With one-shot HSE06 on r2SCAN+rVV10 orbitals and geometries, we obtain for a free-standing (100)-oriented film of polar orthorhombic HfO₂ (Pmn21, 3 cation layers thick) (hkl relative to a 3.4 Å × 5.1 Å × 3.8 Å cell, unpassivated) (remark: not checked against measurements; it may have no barrier to the lower form; only metastable) a surface energy (mean of both faces) of 2.00 J/m2 and an energy relative to the bulk monoclinic (P21/c) phase of 1752.5 meV per cation.